| Crystal | Space group | System | Method | Result |
|---|---|---|---|---|
| ZrPdGe (zirconium palladium germanide) | Pnma | (0 0 1) surface plane, 15.4 Å thick film | r²SCAN | calculated band gap 0.00 eV |
| BiMg$_6$NSb | F-43m | - | GGA-PBEsol | atomic volume 19.8 Å³/atom |
| Zn$_3$Ga$_2$Se$_6$ (zinc gallium selenide) | R3 | Li substituting for Zn (Li$_{Zn}$), 1 out of 9 | PET-OMAD-S (machine-learned potential) | substitution energy E$_{sub}$ -0.05 eV |
| Nb$_4$InGaC$_2$ (niobium indium gallium carbide) | P-6m2 | - | HISS | near-Fermi-level density of states (DOS, window half-width ≈ 0.4 eV) 0.325 states/eV per atom |
| HfS$_2$Se$_4$Sn$_2$ | C2/m | - | rVV10 | ΔE$_f$ -0.65 eV atom⁻¹ |
| Ti-Ni-Al compound TiNiAl$_2$ | P4/mmm | (1 1 0) surface plane, 6.0 Å thick film | r²SCAN | near-Fermi-level density of states (DOS, window half-width ≈ 0.2 eV) 0.916 states/eV per atom |
| Y$_2$Co$_3$Ge (yttrium cobalt germanide) | P6$_3$/mmc | neutral Y vacancy defect (Vac$_{Y}$), supercell size: 36 atoms | r2SCAN+rVV10 | near-Fermi-level density of states (DOS, window half-width ≈ 0.4 eV) 0.607 states/eV per atom; spin polarization near the Fermi level -33.10 %; net μ$_{spin}$ per cell 20.41 μ_B; maximum atom-resolved spin moment 1.613 μ_B |
| Ba$_2$I$_2$MgS$_2$(1 0 0) surface | I4/mmm | 7.4 Å thick film | r²SCAN | calculated band gap 2.01 eV |